Computed values

Task: estimate the transition-state theory on HSE06-D3(BJ)//r²SCAN+rVV10 with a CCSD(T) cluster correction result for the reaction O-VCl3* + H2O → O-VCl2(OH)* + HCl (co-reactant's ligand exchange; following O-H* + VCl4 → O-VCl3* + HCl; the grafted V is bonded to one O and one OH of the surface) on hydroxylated α-cristobalite SiO2(101) with 4.9 single silanols per nm² (1.63 nm² simulation cell) (remark: r2SCAN+rVV10 missed its lab check on barriers; the products lie above the transition state).
Answer: log₁₀ of the rate of crossing the barrier from the gas, per free site, in s⁻¹, at p = 1 Torr and T = 200 °C 3.6, log₁₀ of the rate of crossing the barrier from the gas, per free site, in s⁻¹, at p = 1 Torr and T = 300 °C 3.2, log₁₀ of the rate of crossing the barrier from the gas, per free site, in s⁻¹, at p = 1 Torr and T = 400 °C 3.0, log10 of the rate coefficient in s⁻¹ for crossing the barrier out of the adsorbed state at 100 °C 2.3, log10 of the rate coefficient in s⁻¹ for crossing the barrier out of the adsorbed state at 200 °C 4.4 and log10 of the rate coefficient in s⁻¹ for crossing the barrier out of the adsorbed state at 300 °C 5.8

Task: estimate the transition-state theory on rev-vdW-DF2//r²SCAN+rVV10 result for the reaction AsCl3(g) → AsCl2* + Cl* (dissociative adsorption; the two halves go to the two atoms of one dimer) at whichever two nearby dimer atoms give the lowest path (bare Ge and bare Ge) on bare Ge(001)-2×1 surface (2.56 nm² simulation cell) (remark: r2SCAN+rVV10 missed its lab check on barriers).
Answer: log₁₀ of the rate of crossing the barrier from the gas, per free site, in s⁻¹, at p = 1 Torr and T = 300 °C 4.5, log₁₀ of the rate of crossing the barrier from the gas, per free site, in s⁻¹, at p = 1 Torr and T = 400 °C 4.0, log₁₀ of the rate of crossing the barrier from the gas, per free site, in s⁻¹, at p = 1 Torr and T = 500 °C 3.6, log10 of the rate coefficient in s⁻¹ for crossing the barrier out of the adsorbed state at 300 °C 11.8, log10 of the rate coefficient in s⁻¹ for crossing the barrier out of the adsorbed state at 400 °C 11.9 and log10 of the rate coefficient in s⁻¹ for crossing the barrier out of the adsorbed state at 500 °C 11.9